K2ZnSiS4(011) slab [No. 70] / DFT-r2SCAN / surface energy γ: 0.14 J/m2
YNiZnSi2 [No. 119] / DFT-r2SCAN / electrical resistivity of a square nanowire 8 nm wide at 300 K (r2SCAN): 37.1 μΩ-cm
CdSbP [No. 76], temperature: 300 / Boltzmann equation in PET-MAD, on a structure that the potential relaxed and DFT didn't / mean lattice thermal conductivity κ_L at 300 K (BTE, machine learning potential): 1.85 W/m·K / κ_L along the highest-κ_L direction (BTE, MLIP, 300 K): 1.89 W/m·K / lowest directional lattice thermal conductivity at 300 K from the Boltzmann transport equation with a machine-learning interatomic potential: 1.83 W/m·K / κ_L,max/κ_L,min at 300 K (MLIP, BTE): 1.03 / average lattice thermal conductivity without isotope scattering at 300 K from the Boltzmann transport equation with a machine-learned interatomic potential: 1.86 W/m·K / MLIP-BTE average phonon linewidth normalized by frequency at 300 K: 1.68 %
LiZrTe2(10-10) slab [No. 164] / r2SCAN+D4 / surface energy γ: 0.56 J/m2
ZrOS [Pnma] / DFT-HSE06 / theoretical min. direct gap: 2.76 eV / calculated density: 5.27 g/cc / energy relative to competing phases: 131 meV atom⁻¹; vs expt.: ZrOS (phase not stated): density = 4.87 g/cm³
Ta5Al3 [P-4m2] / DFT-r2SCAN / calculated density: 12.00 g/cc / energy relative to competing phases: 125 meV atom⁻¹ / cohesive energy: 6.50 eV atom⁻¹ / total DOS at the Fermi energy: 0.50 per eV per atom
Se8S [No. 5], temperature: 600, bands: hse06, carriers: holes, doping: 19 / strained cells' levels (r2SCAN, without spin-orbit coupling) / valence-band deformation potential: 1.6 eV
PdCdAs [I4/mmm] / DFT-r2SCAN / magnetization M: 0.00 μ_B/atom
SrCaTa3NbSi8O28 [P1] / DFT-r2SCAN / shear elastic modulus: 37 GPa / E: 79 GPa
defect chalcopyrite mercury gallium selenide(100) slab [No. 82] / r2SCAN+rVV10 / surface energy γ: 0.55 J/m2
Cs3Rb5(SH)4I4 [No. 75] / DFT-HSE06 / theoretical electronic band gap: 4.35 eV
Mn2InO5 [No. 55] / r2SCAN+U / bulk modulus: 159 GPa
Co4PtGa5 [R-3m] / r2SCAN, with independent particles / film extinction coefficient at 193 nm: 2.20 / film n at 193 nm: 1.99 / thickness for OD 3 at 193 nm: 48 nm
yttrium oxyselenide [No. 164] / DFT-HSE06 / theoretical min. direct gap: 3.43 eV / theoretical band-gap energy (incl. SOC): 3.05 eV
SrLa2Nb2WO12 [No. 15] / DFT-r2SCAN / E_f: -3.22 eV atom⁻¹
Cu5Sc3Se7 [No. 143], temperature: 300, bands: hse06, carriers: electrons, doping: 19 / strained cells' stresses (r2SCAN+rVV10) / longitudinal modulus used as AMSET input: 123 GPa
MgAl2TiO6 [No. 146] / r2SCAN+U, Reuss's bound at 300 K / Reuss-averaged bulk modulus at 300 K from r2SCAN with a Hubbard U correction: 206.9 GPa
Na8Pd4TeS7 [P1] / HSE06 with spin-orbit coupling / HSE06 linear spin-splitting constant α_CBM: 0.05 eV Å / overall uniaxial spin fraction at the conduction band minimum in HSE06: 88 % / difference between the minimum direct gap and the fundamental gap (HSE06+SOC): 0.43 eV / HSE06-calculated overall uniaxial share of spin polarisation at the valence band edge: 70 % / valley splitting at the valence band maximum (HSE06): 0.000 meV / proportion of Rashba-type spin texture at the CB edge calculated with HSE06: 39 %
BaSeF [No. 12] / r2SCANh / volume per atom: 25.3 Å^3/atom
GaAlN2 [No. 156] / B3LYP / E_f: -1.08 eV atom⁻¹
TlCu2SbS4 [No. 40] / DFT-HSE06 / theoretical min. direct gap: 1.64 eV / theoretical band-gap energy (incl. SOC): 1.61 eV / calculated density: 4.08 g/cc / energy relative to competing phases: 143 meV atom⁻¹
MoB2O6 [C2], (20-1) surface / DFT-r2SCAN / surface energy γ: 0.43 J/m2
Tl2Si2O5 [P63/mmc] / G0W0 from r2SCAN, with spin-orbit coupling where it matters, at 300 K / hole DOS effective mass (G0W0): 5.72 m0
ScTi2B4C [No. 166] / DFT-r2SCAN / E_f: -1.00 eV atom⁻¹
bismuth ferrite [No. 9] / DFT-HSE06 / theoretical electronic band gap: 3.35 eV
Gd2Mn2Ni5Cu3 [Cmcm], (021) surface / DFT-r2SCAN / surface energy γ: 1.70 J/m2
Ca6Ti3Ta5N14 [No. 166] / r2SCAN, for the best-conducting or the mean polarisation / lowest plasmon energy for the most conductive or the average polarisation: 1.95 eV
Ca2Sc4O7 [No. 2] / DFT-r2SCAN / shear elastic modulus: 91 GPa / E: 225 GPa
BaRe2O6 [Pbam] / DFT-r2SCAN / maximum atomic magnetic moment μ_max: 0.57 μB / magnetization: 0.00 T / Fermi-level spin polarization magnitude: 0.00 % / energetic preference for ferromagnetism over the lowest-lying alternative ordering: -20 meV per magnetic atom
Si2OS3 [No. 148] / r2SCAN+rVV10 / maximum zone-center phonon frequency without the nonanalytic correction: 1162 cm-1 / position of the strongest Raman peak between 120 and 400 cm⁻¹: 303 cm-1 / Raman efficiency of the most intense line between 120 and 400 cm⁻¹: 593.6 10⁻⁹ per cm and steradian / area of the most intense Raman band in the 120–400 cm⁻¹ range as a percentage of the full-spectrum area: 52 % / total Raman dS/dΩ (non-LO modes, 120–400 cm⁻¹): 960.1 10⁻⁹ per cm and steradian
Na16In4SnTe12 [No. 197] / DFT-HSE06 / magnetization M: 0.00 μ_B/atom
Sc3Zr4Tc16Zn [No. 156], spin-orbit: if heavy / linear response in r2SCAN / electron-phonon coupling constant λ: 1.37